According to DFT (PBE), tetragonal KYTi₂O₆ in P4/mmm (at 3 GPa) has a lattice constant a of 3.877 Å, a lattice constant c of 7.734 Å, a density of 4.567 g/cm³, a mean distance to the nearest neighbour of 2.085 Å, a shortest distance from Ti to its first shell of neighbours of 1.922 Å and a longest distance from Ti to its first shell of neighbours of 1.954 Å.
At the DFT (LDA) level, a two-dimensional structure of PbBr₂ (remark: doubtful) shows a hole mass (harmonic mean over directions) of 1.414 m_e.
At the DFT (PBEsol) level, HfTeF2 in P4/mmm shows an elastic constant C44 of 22.00 GPa, a Poisson's ratio (Hill average) of 0.299, a longitudinal speed of sound in a polycrystal of 4.808 km/s, a transverse speed of sound in a polycrystal of 2.574 km/s and an elastic Debye temperature of 300.8 K.
At the PET-OMAD-S+D3(BJ) (machine-learned potential) level, hexagonal ZnSe in P6₃/mmc shows an energy relative to the zinc blende structure of 211.8 meV/atom.
At the DFT (PBEsol) level, Ca3In in Fm-3m shows a lattice constant a of 7.929 Å, a density of 3.132 g/cm³, a mean distance to the nearest neighbour of 3.433 Å, a shortest distance from In to its first shell of neighbours of 3.433 Å and a longest distance from In to its first shell of neighbours of 3.433 Å. In experiments on it, a = 7.86 Å (Fe3Al type (D0_3)).
According to DFT (LDA), SnPt2Se6 in P-3m1 has a density of states within about 0.2 eV of the Fermi level of 0.135 states/eV per atom.
At the DFT (PBEsol) level, LuMg2 in Fd-3m shows a lowest optical phonon at the zone centre (negative if imaginary) of 70.83 cm⁻¹.
According to RPBE, tetragonal CdTiO₂Se in P4/mmm has a lowest optical phonon at the zone centre (negative if imaginary) of -312.6 cm⁻¹.
At the DFT (r2SCAN) level, a sheet of WAsBr (+1% biaxial strain in its plane) shows a lowest optical phonon at the zone centre (negative if imaginary) of 137.4 cm⁻¹.
At the BLYP level, BaTaNb2O6 in Cm shows a density of states within about 0.2 eV of the Fermi level of 0.324 states/eV per atom.
According to DFT (PBE), monoclinic Ta₃SbO₁₀ in Pm (+1.5% uniaxial deformation along [010]) has an energy relative to the unstrained cell of 5.646 meV/atom and a uniaxial stress, positive in tension of 8.910 GPa.
According to DFT (PBE), rhombohedral CuGaTi₂O₆ in R3 (+0.8% uniaxial deformation along [11̄00]) has a volume of 10.5 Å³ per atom.